{"formula": "Li2TaNbO6", "sg": "Imm2", "xc": "PBEsol", "hole mass (harmonic mean over directions) [m_e]": 1.646}
{"formula": "Mg3CdZn3O7", "sg": "R3m", "case": "+2.4% equibiaxial strain in (0001)", "xc": "r2SCAN", "volume [Å³/atom]": 12.8}
{"formula": "Y2PdMn3Al4", "sg": "P-4m2", "xc": "PBEsol", "volume [Å³/atom]": 17.7}
{"formula": "Zr2TaS5Te", "sg": "Cm", "case": "-0.5% biaxial strain in the (001) plane", "xc": "r2SCAN+D3(BJ)", "energy relative to the unstrained cell [meV/atom]": 0.529, "mean in-plane stress, positive in tension [GPa]": -0.709}
{"formula": "La4InGa3O12", "sg": "P-1", "xc": "rMS-RPBEl", "electron effective mass [m_e]": 0.51}
{"formula": "Rb2N2F", "sg": "C2/m", "case": "[001]–[010] shear strain: +3.6%", "xc": "r2SCAN", "mean distance to the nearest neighbour [Å]": 2.142, "shortest distance from Rb to its first shell of neighbours [Å]": 2.788, "longest distance from Rb to its first shell of neighbours [Å]": 3.220}
{"formula": "Cu2NiSn", "sg": "P4/mmm", "case": "under uniaxial strain of -1.5% in the [110] direction", "xc": "HSE06", "theoretical band gap [eV]": 0.00}
{"formula": "Pb3Ge6C", "sg": "R3m", "xc": "PBEsol", "volume [Å³/atom]": 22.0}
{"formula": "Sr3TiFe2O9", "sg": "P4/mmm", "case": "under uniaxial strain of +1.6% in the [110] direction", "xc": "PET-OMat-S (machine-learned potential)", "energy relative to the unstrained cell [meV/atom]": 2.160, "uniaxial stress, positive in tension [GPa]": 3.533}
{"formula": "C16H8N2", "sg": "P-1", "xc": "r2SCAN+D3(BJ)", "lowest optical phonon at the zone centre (negative if imaginary) [cm⁻¹]": 52.46}
{"formula": "Fe6Al2O", "sg": "Fm-3m", "case": "120° magnetically ordered state", "xc": "HSE06", "theoretical band gap [eV]": 0.00}
{"formula": "CoNiInSb", "sg": "Pmma", "case": "-1.5% equibiaxial strain in (100)", "xc": "PBEsol", "magnetic moment [μB/atom]": 0.11}
{"formula": "Ca2Sb3AsP2", "sg": "P1", "xc": "PBEsol", "density of states within about 0.2 eV of the Fermi level [states/eV per atom]": 0.100}
{"formula": "LaAlS3", "sg": "R-3c", "case": "+3% uniaxial strain along [1-100], other dimensions held", "xc": "HSE06", "remark": "doubtful: the cells may differ in a second way, such as a distortion that only some of them made, so their differences needn't come from the stated change", "theoretical band gap [eV]": 2.14}
{"formula": "La3NbO7", "sg": "Pnma", "case": "-2.4% biaxial strain in the (100) plane", "xc": "optPBE-vdW", "remark": "doubtful", "electron effective mass [m_e]": 1.68}
{"formula": "CrRh2", "sg": "Pnma", "xc": "MACE-MPA-0 (machine-learned potential)", "shear modulus (Hill average) [GPa]": 117.2, "Young's modulus (Hill average) [GPa]": 299.2, "Poisson's ratio (Hill average)": 0.277, "longitudinal speed of sound in a polycrystal [km/s]": 5.969, "transverse speed of sound in a polycrystal [km/s]": 3.315, "elastic Debye temperature [K]": 463.0}